Simulation summary

1. Au3In5Sn3Sb [Amm2, no. 38]: MACE-MPA-0 (machine-learned potential) (remark: without LO-TO splitting) top optical phonon 128 cm-1
2. CuAu-I AlGaAs2, +1% uniaxial deformation along [100], cell otherwise fixed: HSE calculated band gap 1.83 eV
3. AuGaSTe [Fmmm, no. 69]: GGA-PBEsol density of states within about 0.2 eV of the Fermi level 0.605 states/eV per atom
4. SrCaZr2O6 [P4/mmm, no. 123]: DFT-LDA (remark: doubtful: it includes the strain energy of another functional's geometry) energy of formation -3.72 eV/atom
5. GeC7 [P-43m, no. 215]: GFN1-xTB (tight binding) volume 7.1 Å³/atom
6. NaNbOH3 [P-1, no. 2], P = 9 GPa: r²SCAN density of states within about 0.4 eV of the Fermi level 0.184 states/eV per atom
7. paraelectric antimony sulfoiodide: DFT-LDA (remark: doubtful) hole mass (harmonic mean over directions) 0.477 m_e
8. ZrTi2CrC4 [C2/m, no. 12], ε_biax = +0.5% in the (001) plane: GGA-PBEsol net moment 0.15 μB/atom
9. Li5As [R32, no. 155]: GGA-PBE density 1.854 g/cm³, mean distance to the nearest neighbour 2.760 Å, lattice constant a 4.937 Å, lattice constant c 13.95 Å, mean distance from the As site to its 12 nearest neighbours 2.835 Å
10. Sc2AlP3 [P-6m2, no. 187], P = 2.5 GPa: GGA-PBEsol volume 17.4 Å³/atom
11. B2NSb [R3m, no. 160]: rSCAN (remark: doubtful: it includes the strain energy of another functional's geometry) energy of formation 0.76 eV/atom
12. Cr3MnGaSn [P4mm, no. 99]: PET-OMat-S (machine-learned potential) elastic constant C44 68.14 GPa
13. AlB3N4 [Amm2]: HSE06@PBE calculated band gap 4.13 eV
14. calcite-type zinc carbonate, P = 20 GPa: GGA-PBEsol hole mass (harmonic mean over directions) 1.570 m_e
15. Ga4TeSeS2, two-dimensional crystal, ε_biax = +2% in plane: PBEsol+D3(BJ) (remark: doubtful) electron affinity 4.28 eV
16. RbIn3Se2 [P6/mmm, no. 191]: GGA-PBEsol density of states within about 0.2 eV of the Fermi level 0.339 states/eV per atom